Computed values

r2SCAN+rVV10 run on GeSe₂ in non-crystalline form, reaction Ge-Se + HF → Ge-F + H-Se of one molecule with one Ge-Se bond, transition state for one 2.56 Å Ge–Se bond chosen for a low TS energy, attacked Ge bonded to 2 Se, leaving Se bonded to 2 Ge with a bond angle of 111° (remark: a learned potential made the glass; other bonds change too) finished: imaginary normal-mode frequency with the remainder of the glass matrix immobilized = 9 cm⁻¹, separation between the Ge under attack and the departing Se = 4.04 Å, separation between the Ge under attack and the incoming molecule's F = 2.99 Å, separation of the migrating hydrogen from the molecule-derived fluorine = 0.98 Å, internuclear distance r from the migrating H to the leaving-group Se = 2.03 Å